{"compound": "In₂GaP₂As", "space_group": "I4̄m2", "method": "GLLB-SC", "calculated band-gap energy [eV]": 1.03}
{"compound": "CaRu₃B₂", "space_group": "P6/mmm", "method": "SevenNet-l3i5 (machine-learned potential)", "remark": "without LO-TO splitting", "highest optical phonon frequency at Γ [1/cm]": 670}
{"compound": "PbZn3Te4", "space_group": "P-43m", "method": "GGA-PBEsol", "calculated band-gap energy [eV]": 0.00}
{"compound": "ZnS (zinc monosulfide)", "space_group": "P3m1", "system": "[0001], [11̄00] shear strain component = +3.6%", "method": "GGA-PBEsol", "strain energy [meV/atom]": 2.279, "stress in shear [GPa]": 1.055}
{"compound": "Mg₂ZnCdSe₄", "space_group": "Cm", "system": "biaxially strained by +2% in the (010) plane", "method": "r²SCAN", "remark": "without LO-TO splitting", "highest optical phonon frequency at Γ [1/cm]": 289}
{"compound": "CaMgPtGaO₆", "space_group": "R3", "method": "GGA-PBEsol", "density of states within about 0.4 eV of the Fermi energy [states/eV per atom]": 0.459, "GH [GPa]": 64.26, "Hill-averaged Young's modulus [GPa]": 171.3, "elastic constant C11 [GPa]": 282.9, "elastic constant C12 [GPa]": 148.7, "elastic constant C13 [GPa]": 126.7}
{"compound": "ZnNiP", "space_group": "I4/mmm", "method": "r²SCAN", "phonon contribution to the basal-plane electrical resistivity at room temperature [uOhm cm]": 9.004, "phonon contribution to the c-axis resistivity at room temperature [uOhm cm]": 32.39, "electron-phonon coupling constant λ": 0.202, "electronic MFP λe (T = 300 K) [nm]": 14.80}
{"compound": "Ir₂Si", "space_group": "P6̄2m", "method": "HSE", "remark": "without LO-TO splitting", "highest optical phonon frequency at Γ [1/cm]": 454}
{"compound": "Pb₂CGe", "space_group": "I4̄2d", "method": "GGA-PBEsol", "density of states within about 0.2 eV of the Fermi energy [states/eV per atom]": 0.117}
{"compound": "CaYAsS", "space_group": "R3m", "method": "PBEsol on HSE06 bands + spin-orbit coupling", "spherically averaged electron mobility μn (300 K) [cm2/V·s]": 138.0, "basal-plane electron mobility at room temperature [cm2/V·s]": 139.1, "c-axis electron mobility μn (300 K) [cm2/V·s]": 135.7, "orientation-averaged mobility of holes at room temperature [cm2/V·s]": 88.25, "basal-plane hole mobility at room temperature [cm2/V·s]": 101.2, "hole mobility parallel to c at room temperature [cm2/V·s]": 62.34}
{"compound": "InAl₄NAs₄", "space_group": "Imm2", "method": "optB88-vdW", "volume [Å^3/atom]": 21.3}
{"compound": "Cd₄SnTe₅", "space_group": "Immm", "system": "constrained to the Pb₄SnTe₅ lattice", "method": "rVV10", "density of states within about 0.2 eV of the Fermi energy [states/eV per atom]": 0.279}
{"compound": "Ca3Mg3Ga2", "space_group": "P-62m", "method": "r2SCAN+D3(BJ)", "remark": "doubtful: it includes the strain energy of another functional's geometry", "ΔEf [eV/atom]": -0.24}
{"compound": "TlMnF₆", "space_group": "R3̄", "system": "constrained to the TlCoF₆ lattice", "method": "GGA-PBEsol", "net magnetic moment μ [μB per atom]": 0.27}
{"compound": "AlAsO4", "space_group": "P3121", "system": "+1.5% biaxial strain in the (0001) plane", "method": "GGA-PBEsol", "lowest zone-center optical phonon frequency (negative if imaginary) [1/cm]": 45.62}
{"compound": "Cs₂LiAlCl₆", "space_group": "Fm3̄m", "system": "biaxially strained by +0.75% in the (111) plane", "method": "HSE", "volume [Å^3/atom]": 26.5}
{"compound": "AuCu4In", "space_group": "P3m1", "method": "GGA-PBEsol", "remark": "without LO-TO splitting", "highest optical phonon frequency at Γ [1/cm]": 240}
{"compound": "Hg₃Sb₂Br₂", "space_group": "P1̄", "method": "HSE06+D3(BJ)", "volume [Å^3/atom]": 32.4}
{"compound": "GaAl₄As₅", "space_group": "I4̄m2", "system": "constrained to the GaAl₄P₅ lattice", "method": "HSE", "calculated minimum direct band gap [eV]": 2.033}
{"compound": "PdAg₅", "space_group": "Cmmm", "method": "r2SCAN+D3(BJ)-ATM", "volume [Å^3/atom]": 16.6}
{"compound": "CaBiAsO6", "space_group": "P312", "method": "TASK", "mh* (harmonic average over directions) [m₀]": 3.984}
{"compound": "Pt₅Pd", "space_group": "P2/m", "method": "HSE", "calculated band-gap energy [eV]": 0.00}
{"compound": "CdZn3Se2Te2", "space_group": "R3m", "method": "HSE", "calculated band-gap energy [eV]": 0.90}
{"compound": "ZnAlPS", "space_group": "R3m", "system": "biaxially strained by +2% in the (101̄0) plane", "method": "PBE0-1/3", "calculated minimum direct band gap [eV]": 4.131}